Crystal, Space group, System, Functional, Result, expt.
NaLiCa2Br6, R3, -, PET-OMat-S (machine-learned potential), bulk modulus K 21 GPa, -
CrPt5, "P4/mmm, #123", -0.5% biaxial strain in the (001) plane, DFT-LDA, net magnetic moment μ 0.00 Bohr magnetons per atom, -
chalcopyrite CuAlSe2, I-42d, +3% biaxial strain in the (100) plane, r2SCAN meta-GGA, calculated energy gap 1.40 eV, "unstrained CuAlSe2 (chalcopyrite, I-42d): band gap = 2.7 eV (298 K)"
O2S, "Aea2, #41", -, DD-r2SCANH, calculated energy gap 7.28 eV, -
AgN4NaTa2, "P1, #1", -, r2SCAN meta-GGA, directionally averaged hole effective mass (harmonic mean) 1.360 m0, -
Ca2MnBiO6, C2/m, -2.4% uniaxial strain along [010], HSE06 hybrid DFT, maximum local spin moment 3.153 Bohr magnetons, -
AuK5O2Pt, "P4/mmm, #123", -, r2SCAN meta-GGA, unit cell dimension a 5.285 angstrom; c-axis lattice parameter 9.133 angstrom; density 4.033 g/cm^3; ⟨d_NN⟩ 2.553 angstrom, -
C12H4P2Se2, "P-1, #2", at 2 GPa, PET-MAD-S 1.6+D3(BJ) (machine-learned potential), volume 12.3 Å3/atom, -
Al2BaO6Zr, "R32, #155", on the lattice of BaAl2TiO6, GW (G0W0@r2SCAN), calculated energy gap 4.83 eV, -
In4PSb3, "R3m, #160", -2.25% uniaxial strain along [0001], r2SCAN meta-GGA, calculated energy gap 0.00 eV, -
Li4MgP2, "P42/mnm, #136", -, HSE06 hybrid DFT, calculated energy gap 0.79 eV, -
Hf2LiN3, "P-3m1, #164", -, r2SCAN meta-GGA, volume 11.4 Å3/atom, -